DFT results

Task: estimate the HSE06 result for an ordered SrNi₂Ge₀.₅Si₀.₅(10-10) slab (P-3m1) (t_film = 3.5 Å) (remark: doubtful).
Answer: average DOS within approximately ±0.2 eV of the Fermi level 0.650 states/eV per atom